## InNiSn intermetallic (space group #216), Cu dopant on a Ni site (Cu_Ni), 1 in 8
r²SCAN+rVV10 results
substitution energy E_sub: 0.55 eV

## Zr3Co2In3 intermetallic (space group #157), neutral interstitial In (In_i), 24-atom cell, from the pure elements
r²SCAN results
formation energy: 2.75 eV

## Rh4NiAuGa2 intermetallic (space group #123), Ge dopant on a Ga site (Ge_Ga) (next to 4 Ni and 8 Rh), 1 in 8
GGA-PBEsol results
density of electronic states g(E) within roughly 0.4 eV on either side of the Fermi level: 0.996 states/eV per atom
spin polarization ratio near the Fermi energy: -9.63 %
total spin moment per cell: 6.357 μ_B
max. atomic spin moment ms: 0.705 μ_B

## (010) SrSbO2Cl surface (space group #11), 8.3 Å film
LDA results
remark: doubtful: it includes the strain energy of another functional's geometry
surface energy γ: 0.54 J/m²